{"compound": "N + Hf system (two neutral atoms in free space)", "system": "lowest electronic state found, unrestricted calculation", "method": "scalar-relativistic MP2", "remark": "unlike r2SCAN's", "net number of unpaired spins (0.45 Å apart)": 1}
{"compound": "Mg + Sc system (two neutral atoms in free space)", "system": "lowest electronic state found, unrestricted calculation", "method": "scalar-relativistic r²SCAN", "net number of unpaired spins (1.6 Å apart)": 3, "net number of unpaired spins (2.2 Å apart)": 3, "net number of unpaired spins (2.4 Å apart)": 3, "net number of unpaired spins (2.6 Å apart)": 3, "net number of unpaired spins (2.8 Å apart)": 3}